Calculations on MnFeCl4 in P21212 with r2SCAN yield a heat of formation of -1.34 eV atom⁻¹.
With r²SCAN+rVV10, we obtain for CsLa2CuS4 in C2/m a heat of formation of -1.86 eV atom⁻¹.
Calculations on CaTiH3 (calcium titanium hydride) in Pm-3m with PBE yield an atomic volume of 11.0 Å³ per atom.
Calculations on Cs2O in Fm-3m with r²SCAN+rVV10 yield a net spin moment of 0.00 Bohr magnetons per atom.